Pt2Al3 (P-3m1), free-standing 0.98 nm diameter [2-1-10] nanowire, 20 atoms per repeat, as Al12Pt8 | PBEsol on rescaled r2SCAN geometries (remark: not checked against measurements; partly reconstructed from the ideal cut) | per-atom excess energy E<sub>exc</sub> vs. bulk (0 K): 0.795 eV atom⁻¹ | excess energy normalized by the nominal surface area at 0 K: 1.97 J/m2